DFT results

When a 2D form of VHfSe3Te [Cm] (1 layer) is calculated with r2SCAN+D3(BJ), the total magnetic moment per atom is 0.23 μB per atom. We ran mBEEF on a Cs-on-Rb substitution (CsRb) in Rb2SeF4Br2 [I4/mmm] (1 in 8) and found that its calculated largest gap near EF is 2.390 eV and its calculated E_gap (HOMO-LUMO) is 2.390 eV. When LuY7C3N [R3m] is calculated with PET-MAD-S 1.6 (machine-learned potential), the V/N is 22.5 Å³/atom. We ran DFT-PBEsol on the (110) surface of K2PuCl6 [C2/m] (11.7 Å film) (remark: doubtful: the cells may differ in a second way, such as a distortion that only some of them made, so their differences needn't come from the stated change) and found that its slab thickness between the outermost nuclei is 8.537 angstrom. We ran PET-OMat-S (machine-learned potential) on the (001) surface plane of NbZr4C4 [I4/m] (4.7 Å film) and found that its γ_surf is 1.62 J/m^2. We ran DFT-HSE06 on the (100) surface of TiW2NbO8 [Cmm2] (10.1 Å film) and found that its density of states within about 0.2 eV of the Fermi energy is 0.282 states/eV per atom. We ran optB86b-vdW on the (110) surface of RuIrO4 [I41md] (4.5 Å film) (remark: doubtful: it includes the strain energy of another functional's geometry) and found that its γ_surf is 2.09 J/m^2. We ran DFT-HSE06 on the (100) surface of BaCaSb [P4/nmm] (7.4 Å film) and found that its work function is 2.83 eV. We ran DFT-r2SCAN on BiNbTi2Zr4 [Amm2] and found that its vt (polycrystal) is 1.894 km/s and its Debye temperature from elastic wave velocities is 230.0 K. When Fe2Cs4O5 [C2/c] is calculated with r2SCAN+rVV10 (remark: not the ground state), the highest spin moment of any atom is 3.728 μ_B. We ran DFT-r2SCAN on In substituting for Al in MgZnGaAl2 [I4mm] (1 in 10) and found that its cell parameter a is 4.020 angstrom, its unit cell dimension c is 11.36 angstrom, its average distance from the dopant site to its 8 nearest neighbors is 2.798 angstrom and its change in average atomic volume is 2.054 %. We ran SevenNet-0 (machine-learned potential) on Ba3Ru2ZnO9 [P-3m1] and found that its bulk modulus is 121 GPa. We ran DFT-PBEsol on a neutral vacancy on the Mg sublattice (VMg) (site 1 of 2) in CuMg2 [Fddd] (36-atom cell) and found that its density of states within about 0.4 eV of the Fermi energy is 0.335 states/eV per atom. We ran OFR2 on Ti6O [C2/m] and found that its density of states within about 0.4 eV of the Fermi energy is 0.859 states/eV per atom. We ran DFT-PBEsol on the (010) surface plane of In2Au3Sb [Cmcm] (7.4 Å film) and found that its γ_surf is 0.72 J/m^2. We ran HSE06@PBE on a sheet of AlSe and found that its calculated band gap is 2.76 eV. When ordered TiSe2.5S0.5 [Pm] is calculated with GFN1-xTB (tight binding), the density of states within about 0.4 eV of the Fermi energy is 0.533 states/eV per atom. We ran PET-OMat-S (machine-learned potential) on an Ag-on-Cu substitution (AgCu) in cuprous nitrate [R-3c] (1 in 8) and found that its substitution energy E_sub is -0.11 eV. We ran DFT-r2SCAN on the (100) surface plane of SnScSr [P4/nmm] (4.8 Å film) and found that its density of states within about 0.2 eV of the Fermi energy is 1.665 states/eV per atom. We ran PET-OMat-S (machine-learned potential) on Al5Co2Rh3 [P2/m] and found that its bulk modulus is 182 GPa. We ran PET-OMat-S (machine-learned potential) on PbGaMg4 [P4/mmm] and found that its bulk modulus is 39 GPa. When Cu2PdPt [Fm-3m] is calculated with DFT-PBEsol, the density of states within about 0.2 eV of the Fermi energy is 1.244 states/eV per atom, the average Fermi velocity is 2.216 10⁵ m/s, the G_VRH is 43.49 GPa, the VRH Young's modulus is 121.9 GPa, the stiffness matrix element C11 is 216.3 GPa and the stiffness matrix element C12 is 200.6 GPa. When the (11-20) surface plane of RhBa2 [P-3m1] (11.1 Å film) is calculated with DFT-r2SCAN, the mean nearest-neighbour distance is 2.805 angstrom, the slab thickness between the outermost nuclei is 8.611 angstrom and the minimum distance between any two atoms is 2.632 angstrom. We ran r2SCAN+SOC on the (110) surface of MgTaPt2 [P4/mmm] (8.1 Å film) (remark: doubtful: it includes the strain energy of another functional's geometry) and found that its γ_surf is 2.08 J/m^2. When Ba4Sr2O5N [P1] (middle pair) is calculated with DFT-r2SCAN, the net spin magnetic moment per cell is 2 μ_B and the highest spin moment of any atom is 0.614 μ_B. We ran DFT-PBEsol on BaSr3Sb2O [I4mm] and found that its orientationally averaged effective hole mass (harmonic average) is 0.220 m_0, its G_VRH is 25.90 GPa, its VRH Young's modulus is 64.04 GPa, its stiffness matrix element C11 is 84.50 GPa, its stiffness matrix element C12 is 24.87 GPa and its stiffness matrix element C13 is 22.53 GPa. We ran GAM on Co2HfB2 [I4/mmm] and found that its density of states within about 0.4 eV of the Fermi energy is 0.491 states/eV per atom. We ran r2SCAN+rVV10 on a neutral Zr-on-Zn antisite (ZrZn) in Zn2PdZr3 [P4/mmm] (24-atom cell) and found that its density of states within about 0.4 eV of the Fermi energy is 0.786 states/eV per atom. We ran DFT (LDA) on Y25Sb5Se18Cl2 [C2] (close pair) and found that its density of states within about 0.4 eV of the Fermi energy is 0.506 states/eV per atom. We ran SOGGA on a thin (10-10)-oriented layer of CoTiGe (about 10 Å thick (on the ordered crystal's own axes), with Pd for the outermost Co) and found that its density of states within about 0.2 eV of the Fermi energy is 0.873 states/eV per atom. When a (11-20) film of RuCo2PtAl4 (about 8 Å thick ({110} on the underlying cubic axes), with Ge for the outermost Al) is calculated with DFT-HSE06, the density of states within about 0.2 eV of the Fermi energy is 0.355 states/eV per atom. We ran DFT-PBEsol on Cs3HoY2Se6 [C2/m] and found that its V/N is 31.2 Å³/atom.